Formula & Symmetry & System & Method & Remark & Result & measured \\
\hline
ZrSi2 & P6/mmm & - & HSE06 & - & calculated bandgap energy 0.0 eV & ZrSi2 (phase not stated): band gap = 0 eV (metallic, no gap) \\
LaYPd2 & P4/mmm & on the lattice of LaYAg2 & PBEsol+DMFT & - & largest paramagnetic-state d-shell local moment at long times 0.018 μB; largest instantaneous d-electron local moment 0.709 μB; quasiparticle mass enhancement factor m*/mb 1.006 & - \\
VCuAl2 & P4/mmm & - & PBEsol & - & ρ(300 K) 9 μΩ·cm & - \\
AgCu2I4 & P-42m & -2.4% biaxial strain in the (001) plane & HSE06 & - & mean atomic volume 33 A^3/atom & - \\
PtCo4Pd & P2/m & on the lattice of MnCo4Pd & optB88-vdW & - & calculated bandgap energy 0.0 eV & - \\
MgB2GeO6 & R-3 & - & MACE-MPA-0 (machine-learned potential) & without LO-TO splitting & highest-frequency Γ mode without LO–TO splitting 1203 cm⁻¹ & - \\
BaCdAsH & P4/nmm & - & r²SCAN & - & mean atomic volume 23 A^3/atom & - \\
SrZnSeO5 & C2/c & - & r²SCAN & - & mean atomic volume 12 A^3/atom & - \\
Li6PO5I & F-43m & - & r²SCAN & - & mean atomic volume 11 A^3/atom & - \\
CaHfN2 & R-3m & - & PBEsol & - & mean atomic volume 16 A^3/atom & - \\
InAl2N3 & P-3m1 & at 3 GPa & HSE06 & - & calculated Eg (direct) 4.345 eV & - \\
WMoO4 & Cmmm & -0.75% uniaxial strain along [001] & PBEsol+DMFT & - & calculated bandgap energy 0.0 eV & - \\
BaZn2InSn & I-4m2 & on the lattice of BaAu2InSn & PBEsol & - & (ρλ)_c 28.12 10⁻¹⁶ Ω m² & - \\
MgCd2Zn5Te8 & P3m1 & - & PBEsol & - & incompressibility 45 GPa & - \\
ScZr4Cu & P4/mmm & - & r²SCAN & - & unit-cell edge length a 3.206 Å; lattice parameter c 12.55 Å; density 6.095 g/cc; mean nearest-neighbor separation 3.007 Å & - \\
SrPb3Ga4O10 & P1 & - & PBEsol & - & transverse sound velocity vt of the polycrystalline aggregate 2.353 km/s; ΘD (elastic) 330.6 K & - \\
CaOsPtSi2 & I-4m2 & - & HSE12 & - & calculated bandgap energy 0.0 eV & - \\
BaAg2P2 & I4/mmm & - & PBEsol & doubtful: two programs disagree under PBEsol & (ρλ)_c 35.88 10⁻¹⁶ Ω m² & - \\
ScZrBi & P4/nmm & - & HSE06 & without LO-TO splitting & highest-frequency Γ mode without LO–TO splitting 241 cm⁻¹ & - \\
Sb3AlN3As & Pm & - & r²SCAN & - & ΔHf 0.0 eV atom⁻¹ & - \\
WAlO4 & C2/m & +2% biaxial strain in the (001) plane, other dimensions held & HSE06 & doubtful: two programs disagree under PBEsol & elastic strain energy 14.86 meV/atom & - \\
Mg5ZnTe6 & P-31m & +1% uniaxial strain along [0001] & HSE06 & without LO-TO splitting & highest-frequency Γ mode without LO–TO splitting 291 cm⁻¹ & - \\
Li2BaGeSe2S2 & Fmm2 & on the lattice of Li2PbGeSe2S2 & r²SCAN+SOC & - & calculated bandgap energy 2.1 eV & - \\
CSe2 & Cmce & at 6 GPa & PET-OMAD-S+D3(BJ) (machine-learned potential) & doubtful: it relaxed to a cell whose proportions differ from the given one's by over 8% & mean atomic volume 19 A^3/atom & - \\
AgScSnO4 & I-4 & - & MS1 & - & calculated Eg (direct) 1.624 eV & - \\
TiAsPS6 & R3 & - & PET-OMAD-S+D3(BJ) (machine-learned potential) & - & c44 17.82 GPa; highest Γ-point phonon frequency of the simulation cell 556.3 cm⁻¹; TiP2S6–TiAs2S6 mixing energy (R3 endmembers as reference) 3.435 meV/atom; Poisson's ratio (Hill) 0.125 & - \\
CuNCO & Cmcm & - & GW (G₀W₀@PBE) & - & calculated Eg (direct) 3.486 eV & - \\
MnNiF6 & R-3 & - & r²SCAN & - & unit-cell edge length a 4.904 Å; lattice parameter c 13.15 Å; density 4.140 g/cc; mean nearest-neighbor separation 1.836 Å & a = 4.91, c = 13.17 Å (LiSbF6 type) \\
Rb2KAu3Bi2 & R-3m & at 3 GPa & HSE12s & - & calculated Eg (direct) 1.456 eV & - \\
GeSi7 & Cmm2 & - & GFN1-xTB (tight binding) & doubtful: the gap is so narrow that the bands may be crossed or inverted & calculated Eg (direct) 0.335 eV & - \\
HRhS2 & Pmn2_1 & - & LDA & - & mean atomic volume 15 A^3/atom & - \\
MgRh2NiC & P4/mmm & -2.4% biaxial strain in the (110) plane & HSE06 & - & electronic density of states near the Fermi level (within about 0.2 eV) 0.077 states/eV per atom; elastic strain energy 17.41 meV/atom; half-trace of the in-plane stress tensor (compression negative) -9.814 GPa & - \\